perovskite SrHfO3 with 1 Sc for Hf and 1 interstitial H in 8 formula units, lowest arrangement found, stress-free, space group P1, pseudocubic axes a ≤ b ≤ c
functional: r2SCAN+rVV10
remark: not checked against measurements
a-axis length: 4.067 Å
lattice constant b: 4.084 Å
c-axis lattice constant: 4.089 Å
volume per f.u.: 67.90 Å^3
average inter-octahedral bond angle at the shared anions: 156.9 degrees
maximum absolute deviation of the lattice angles α, β, γ from 90°: 0.4 degrees

shorted thin-film capacitor of wurtzite-structured AlN(0001) with Ti-terminated TiN(111) as top and bottom electrodes, single-domain slab with 8 cation planes, TiN in the NaCl structure strained to fit it, atomically abrupt interfaces
functional: r2SCAN+rVV10
remark: not checked against measurements; sensitive to spin
electric field in the film perpendicular to the interfaces (positive in the polarisation direction): 2.1 MV/cm

the gas-phase reaction Nb(NtBu)(NMe2)3 → Nb(NtBu)(NMe2)2 + NMe2
functional: a collision-limit estimate on PBE0-D3(BJ)
remark: not checked against measurements
log10 of an upper bound on the high-pressure rate constant in s⁻¹ at 200 °C: -16.4
log10 of an upper bound on the high-pressure rate constant in s⁻¹ at 300 °C: -10.0
log10 of an upper bound on the high-pressure rate constant in s⁻¹ at 400 °C: -5.4

GaN:Ca,Zr (16.7 and 16.7 cat%, respectively), layered hexagonal structure with the layers fixed flat, unstressed, disorder represented by a single Ga32Ca8Zr8N48 quasirandom cell
functional: HSE06 on r2SCAN+rVV10 geometries
remark: not checked against measurements
energy relative to the wurtzite phase: 244.5 meV per formula unit

gas-phase dissociative ionization e⁻ + GeMe3Cl → GeMe3 + Cl⁺ + 2 e⁻
functional: r2SCAN-D4//ωB97X-D3(BJ)
remark: not checked against measurements
thermochemical threshold E_th(0 K): 17.46 eV

α-cristobalite SiO2(101) with 4.9 single silanols per nm², C atom (in C9H17HfN2; bonded to H, 2 C and Hf; one of 5 alike) of the adsorbed product of the step O-H* + HfCp(NMe2)3 → O-Hf(C5H5)(NMe2)2* + HNMe2, coverage 0.61 per nm²
functional: r2SCAN+rVV10
remark: the product may have lower forms
interatomic distance between bonded C and H atoms: 1.08 Å
r(C-C): 1.42 Å
interatomic distance between bonded C and Hf atoms: 2.51 Å
z − z(top heavy atom of the adsorbate-free surface): 2.7 Å

Sc7P3 [P6_3mc, No. 186]
functional: RPBE//rev-vdW-DF2
remark: not checked against measurements
heat of formation at 298 K from solid scandium and black phosphorus, with harmonic phonons: -0.949 eV per atom

[Zn(H2O)6]²⁺ + Cl⁻ = [ZnCl(H2O)5]⁺ + H2O in aqueous solution
functional: ωB97M-V/SMD//B3LYP-D4 with 12 explicit outer waters
remark: this method missed its lab check; the method's mean absolute error on like measurements is 1.8 log units
log10 of the complex formation constant at 25 °C: 0.3
standard Gibbs free energy change for the reaction at 25 °C: -1.8 kJ mol⁻¹

YAG (Y3Al5O12) [Ia-3d], interstitial N
functional: r²SCAN
remark: this charge state isn't settled
Bader charge of the N atom in charge state +3: 0.47 e
Bader charge of the N atom in charge state +2: 0.19 e
Bader charge of the N atom in charge state 0: -0.82 e
Bader charge of the N atom in charge state -1: -1.31 e
Bader charge of the N atom in charge state -3: -2.18 e

the gas-phase dissociation HfCpMe3 → HfMe3 + Cp
functional: B2GP-PLYP-D3(BJ)//ωB97X-D3(BJ)
remark: not checked against measurements
ΔE_diss(0 K): 4.89 eV

amorphous InGaZnO4, In atom (bonded to 5 O; 2.50 Å from the defect) at interstitial H (charge +1; as a hydroxyl; nearest metals In at 2.5 Å, Ga at 2.5 Å, Zn at 2.5 Å, In at 2.5 Å and In at 3.0 Å)
functional: r²SCAN
remark: such values missed their lab check, which had only other elements; a learned potential made the glass; the sign means little, as η is near 1
quadrupole coupling constant C_Q of ¹¹⁵In: -309 MHz
asymmetry η_Q of the quadrupole coupling tensor: 0.98

Si-I, defect pair of a substitutional aluminum atom and a vacancy, charge -2, spin 1/2, about C2h symmetry, nucleus: Si with 4 Si at 2.35 to 2.36 Å, 3.97 Å from the atom with the most spin, mean of 4 alike
functional: DD-PBE0 on HSE06 geometries
remark: the isotropic part lacks core polarization
Si-29 contact hyperfine constant: -6.90 MHz
anisotropic ²⁹Si hyperfine constant b (A∥ = a + 2b): -2.10 MHz

a-Si3N4 slab terminated by NH2 (4.3 nm⁻²) and NH (4.3 nm⁻²), reaction Ru(chd)(CO)3 → Ru(chd)(CO)2* + CO (Ru(chd)(CO)3 = tricarbonyl(1,3-cyclohexadiene)ruthenium) at a full inhibitor layer of acetylacetone (enol) (bound by Hacac + NH2* → C5H7O2* + NH3; 3.4 per nm²), less one molecule per cell,, cell footprint 1.16 nm², gas pressure set to 10 Pa
functional: transition-state theory on HSE06-D3(BJ)//r2SCAN+rVV10
remark: not checked against measurements; a lower path may exist; from a constrained structure, not a true saddle; its edge-sharing tetrahedra may be unusually reactive; one patch of a glass that a learned potential made; the slab has a lower form; with estimated vibrations
log k (base 10, k in s⁻¹) for the surface reaction from the adsorbed state at 250 °C: -10.7

metathesis reaction RhF6 + SiH2Cl2 → RhClF5 + SiH2ClF in the gas phase
functional: ωB97M-V on a saddle from the learned potential OrbMol-v2
remark: not checked against measurements; DFT didn't confirm this saddle
transition-state electronic energy relative to the separated reactants (quartet path): -34.2 kJ/mol

multilayer MoSe2 (N = 4 layers) in AbA/BcB/CaC/AbA registry, stacking listed bottom to top, anions in uppercase
functional: rev-vdW-DF2
remark: not checked against measurements
valence band maximum with respect to the top-surface vacuum level: -5.304 eV
vacuum-aligned CBM (top-side vacuum reference): -4.381 eV

adsorbate-free Ru(0001), surface Ru atom (bonded to 9 Ru, and to 2 C of the adsorbate; 0.2 Å above the adsorbate-free surface's top heavy atom) beside intact adsorbed CoCp(CO)2, θ = 0.99 nm⁻²
functional: PBEsol ΔSCF on r2SCAN+rVV10 geometries
remark: its lab check passed, but had no case like this; at best metastable, as a reacted form is lower
Ru 3d5/2 core-level binding energy relative to E_F (calibrated against one experimental peak): 279.75 eV
ΔE_B(Ru 3d5/2) relative to the substrate line: -0.24 eV

Si-doped InP (F-43m, 6.25% of In sites substituted, 1.2×10²¹ cm⁻³), periodic doping, neutral charge state, lattice vectors held at pristine r2SCAN+rVV10 values, SOC off
functional: TASK on r2SCAN geometries
remark: the same calculation in HSE06 missed its lab check; the sampled k-points may miss some valleys
Fermi energy measured from the top of the valence band: 2.475 eV
doping-induced increase in optical bandgap: 0.774 eV
m*_e,opt: 0.326 m_0
bare plasma frequency ω_p: 2.28 eV

near-interface N vacancy in Si3N4/Si(001), 2.1 Å into the amorphous Si3N4 from interface 1, total charge +2, reaction: H in the N vacancy → the vacancy + H on a nearby anion
functional: r²SCAN
remark: one path at one site in one model; not checked against measurements
forward barrier height: 1.65 eV

non-crystalline In-Zn oxide of metal composition In:Zn = 1:3, Zn atom (bonded to 4 O; 3.88 Å from the defect) (the lower in coupling of 2 such) at an O vacancy (charge 0; the missing O was bonded to 1 In and 3 Zn; nearest metals Zn at 1.4 Å, Zn at 1.8 Å, In at 2.0 Å, Zn at 2.5 Å and Zn at 3.1 Å)
functional: LAK on r2SCAN geometries
remark: such values missed their lab check; a learned potential made the glass; the structure isn't a minimum in HSE06
⁶⁷Zn NMR quadrupolar coupling parameter C_Q: -22.3 MHz

α-Al2O3(0001) slab with a fluorinated surface holding 15.3 F per nm², ligand transfer F* + BCl3 → Cl* + BFCl2, which hands Cl to a top Al atom (originally bonded to 3 O and 3 F; already with 1 Cl in place of as many F), lateral cell area of 1.37 nm²
functional: RPBE//r2SCAN+rVV10
remark: not checked against measurements; a surface atom is also pulled from its site; the product has a lower form
reaction energy ΔE = E(separated products) − E(separated reactants): 1.13 eV
energy change on desorption of the gaseous product: -0.82 eV

loss of one O atom from adsorbed CHCO to the Co(0001) surface, leaving CHC* and O*
functional: r2SCAN+rVV10//rev-vdW-DF2
remark: not checked against measurements
ΔE_rxn (species adsorbed separately): -0.45 eV

amorphous In-Ga-Zn-O (In:Ga:Zn = 4:2:3), O atom (bonded to 1 In, 1 Ga and 2 Zn; 2.96 Å from the defect) at an O vacancy holding one H (charge +1; as H on metal; the missing O was bonded to 3 In; nearest metals In at 2.1 Å, In at 2.2 Å, In at 2.4 Å, In at 3.1 Å and In at 3.2 Å)
functional: r²SCAN
remark: such values missed their lab check; a learned potential made the glass
¹⁷O quadrupole coupling C_Q (eQV_zz/h): -2.52 MHz
asymmetry η_Q of the quadrupole coupling tensor: 0.78

c-BAs, boron-site hafnium, +1 charge state, Hf displaced from the lattice site on relaxation, without phonon–carrier scattering
functional: HSE06 (partly with r2SCAN force constants) + T-matrix and Boltzmann transport
remark: the same calculation in r2SCAN missed its lab check on dopants that give free carriers; from a small supercell, whose images affect the defect strongly
κ_ph (T = 300 K, n_def = 1 × 10¹⁷ cm⁻³): 1560 W/mK
lattice thermal conductivity (LTC) with 1 × 10^18 defects/cm^3 at room temperature: 1140 W/mK
κ_lat(300 K) at a defect concentration of 1×10¹⁹ cm⁻³: 371 W/mK
300 K lattice thermal conductivity at a defect density of 1E20 cm-3: 86.3 W/mK

the reaction AlBr* + H* → Al* + HBr* on Al/Sc-terminated Al3Sc(111)
functional: r2SCAN+rVV10//rev-vdW-DF2
remark: the same calculation in rev-vdW-DF2 missed its lab check; only an estimate, as no saddle converged; the top lies below the separated reactants or products
E_a relative to separately adsorbed reactants: 1.84 eV

a-HfO2 slab with 6.7 surface OH per nm², reaction O-H* + Hf(MeCp)2Me2 → O-Hf(MeCp)Me2* + MeCpH (Hf(MeCp)2Me2 = dimethylbis(methylcyclopentadienyl)hafnium) at a full inhibitor layer of aniline (bound by aniline + OH* → C6H6N* + H2O; 4.2 per nm²), less one molecule per cell,, lateral cell area: 1.19 nm²
functional: ωB97M-V//r2SCAN+rVV10
remark: not checked against measurements; a surface atom is drawn up, over an unknown barrier; one patch of a glass that a learned potential made
reaction energy before product desorption, relative to the separated reactants: 1.49 eV
net reaction energy with reactants and products at infinite separation: 0.95 eV

decomposition step of surface-bound cyclic C(CH2CH3)(SiCl2)CHCHCHCH to cyclic C(CH2CH3)(SiCl)CHCHCHCH plus adsorbed Cl on Ni/Si-terminated NiSi(111)
functional: optB88-vdW//rev-vdW-DF2
remark: the same calculation in rev-vdW-DF2 missed its lab check; the saddle has no imaginary mode on a rigid slab; the barrier may be too low, as DFT didn't follow the whole path
energy barrier for the surface reaction from the adsorbed initial state: 0.18 eV

CH3CCH(ads) on CoSi2(111) with Si termination
functional: rev-vdW-DF2
remark: this method missed its lab check
adsorption energy, with more negative values meaning stronger binding: -2.36 eV
formation energy ΔE_f with respect to gaseous CH4 and H2: 2.47 eV

rutile TiO2 with 1 Ti replaced by Y and 1 by V in a supercell of 8 formula units, lowest-energy configuration found, relaxed to zero stress, space group Cm, parent rutile axes with a ≤ b
functional: GGA-PBEsol
remark: the same calculation in r2SCAN+rVV10 missed its lab check; functionals give different forms of the rutile cell; the cell is polar, so this may be a frozen ferroelectric's response; undoped rutile TiO2 comes out much too soft
soft-mode frequency ω_s in the a direction: 185 cm-1
ω_soft (E ∥ b): 185 cm-1
frequency of the soft mode polarized along c: 73 cm-1
soft-mode fraction of the ionic dielectric constant along a: 0.64
relative weight of the soft mode in the phonon part of the permittivity (E ∥ b): 0.64
fraction of the c-axis ionic permittivity due to the soft mode: 0.39

polar Pca2₁ HfO2 containing Sr on 3.12% of cation sites together with compensating O-site vacancies on 1.56% of O sites, epitaxially strained to the (001) plane of the polar phase at +1% biaxial strain, in its own lowest-energy orientation, single Hf31SrO63 SQS
functional: GGA-PBEsol
remark: not checked against measurements
total energy relative to the ferroelectric orthorhombic (Pca2_1) film: -5.4 meV per formula unit

dissociation of cyclo[CH(SiH)CHCHCHCH]* into cyclo[CH(Si)CHCHCHCH]* and H* on the Si-terminated (011) surface of MnP-type RhSi (axes b < a < c)
functional: optB88-vdW//rev-vdW-DF2
remark: not checked against measurements
ΔE_rxn (species adsorbed separately): 0.27 eV

amorphous In-Ga-Zn oxide (In:Ga:Zn = 5:1:3), O atom (bonded to 3 In and 1 Ga; 3.21 Å from the defect) at interstitial H (charge +1; as a hydroxyl; nearest metals Zn at 2.4 Å, In at 2.7 Å, In at 2.9 Å, In at 2.9 Å and In at 2.9 Å)
functional: HSE06 on r2SCAN geometries
remark: such values missed their lab check; a learned potential made the glass; includes a lasting rearrangement of the glass
¹⁷O quadrupole coupling C_Q (eQV_zz/h): -3.13 MHz

Re impurity at the Σ9 (114)[1-10] symmetric tilt grain boundary in body-centered cubic Mo, substitutional at a Mo site 1.3 Å from the GB plane, one solute per 0.84 nm²
functional: r²SCAN
remark: this method missed its lab check
E_seg relative to a substitutional site in bulk Mo (negative if bound): -0.29 eV